Computed values

With rev-vdW-DF2, we obtain for SiClI(a) → SiI(a) + Cl(a) on CoSi2(110)-Co/Si (remark: the barrier may be too low, as DFT didn't follow the whole path) a dTS(Cl-Si), breaking bond of 2.69 Å, a ν‡ (magnitude of the imaginary frequency, fixed slab) of 29 cm-1, a net Bader charge on the adsorbate in the activated complex of -0.40 e and a zero-point vibrational energy correction to the forward reaction barrier of -0.02 eV.